Simulation summary

## Hf3Zr3PtCu (space group R3, No. 146)
HSE06 results
cell volume per atom: 19.9 Å^3/atom

## ZnWO4 (space group I41/a)
r2SCAN results
hole effective mass mh* harmonically averaged over directions: 2.831 m₀

## NiTaF6 (space group Fm-3m, No. 225)
r2SCAN+rVV10 results
cell volume per atom: 15.9 Å^3/atom

## ZnAl2HfN4 (space group I-42m)
r2SCAN results
me*: 0.49 m₀